Computed values

Formula; Symmetry; Case; Functional; Remark; Result
orthorhombic Sc5Ga2Si; Fmmm; neutral antisite Sc on the Ga sublattice (Sc_{Ga}), supercell size: 32 atoms; r2SCAN+SOC; -; DOS within ~0.4 eV of EF 0.983 states/eV per atom
rhombohedral Ga6Al2NP7; R3m; Se incorporated on the P sublattice (Se_{P}) (site 3 of 7), 1 of 21 replaced; r2SCAN; -; substitutional energy 0.46 eV
HfZrNi2Ge4; P4mm; -; HSE06; -; DOS within ~0.4 eV of EF 0.425 states/eV per atom
orthorhombic MoB; -; (100) surface plane, film thickness 7.8 Å; PBEsol; -; DOS within ~0.2 eV of EF 0.633 states/eV per atom
hexagonal AgCuO2; P63/mmc; neutral vacant Ag site (Va_{Ag}), supercell size: 32 atoms; PBEsol+DMFT; -; "largest long-lived d-shell local moment in the paramagnetic state 0.529 Bohr magnetons; max. instantaneous d moment 1.001 Bohr magnetons"
orthorhombic MgZn2Se2Te; Imm2; (100) surface plane, film thickness 4.1 Å; PBEsol; -; γ_surf 0.29 J m-2
trigonal MgCd2Se2Te; P3m1; (11-20) surface plane, film thickness 4.4 Å; HSEsol; -; calculated bandgap 3.11 eV
Hf2ZrV2Se10; C2/m; -; BEEF-vdW; doubtful: it includes the strain energy of another functional's geometry; E_form -1.00 eV atom⁻¹